r2SCAN gives Y$_{6}$C$_{2}$OS$_{3}$ (space group No. 12) a unscreened plasma energy of free electrons of 4.13 eV, a least unscreened plasma energy over polarisations of 3.87 eV, a lowest plasmon of 13.65 eV, a sunlight absorbed by an opaque piece of 60 %, a daylight through a 10 nm film of 63 % and a width of hyperbolic range of 0.00 eV. r2SCAN gives Sc4NiRu2 (space group R-3m) a unscreened plasma energy of free electrons of 2.68 eV, a least unscreened plasma energy over polarisations of 2.47 eV, a lowest plasmon of 10.91 eV, a plasmonic quality −ε1/ε2 at 633 nm of 0.12, a sunlight absorbed by an opaque piece of 42 % and a daylight through a 10 nm film of 29 %. r2SCAN predicts that Ni2Zn3 (space group P4/mmm) has a unscreened plasma energy of free electrons of 5.69 eV, a least unscreened plasma energy over polarisations of 5.11 eV, a lowest plasmon of 13.71 eV, a plasmonic quality −ε1/ε2 at 633 nm of 0.58, a sunlight absorbed by an opaque piece of 34 % and a daylight through a 10 nm film of 33 %. r2SCAN gives ZrPd$_{8}$Ga$_{2}$ (space group No. 12) a unscreened plasma energy of free electrons of 3.70 eV, a least unscreened plasma energy over polarisations of 3.22 eV, a plasmonic quality −ε1/ε2 at 633 nm of 0.00, a sunlight absorbed by an opaque piece of 39 %, a daylight through a 10 nm film of 21 % and a width of hyperbolic range of 0.00 eV.